DFT results

crystal  system  functional  remark  stable charge with the Fermi level at the VBM of amorphous InGaZnO4 [e]  stable charge with the Fermi level at the CBM of amorphous InGaZnO4 [e]
an O vacancy with 2 N in place of 2 O beside it near the interface of amorphous SiO2 on amorphous InGaZnO4 (model 2)  0.5 Å into the amorphous InGaZnO4 from interface 2  TASK  one site in one model; shallow levels aren't counted; the defect moves or rebonds away from this site; includes a wider rearrangement of the stack  4  0.00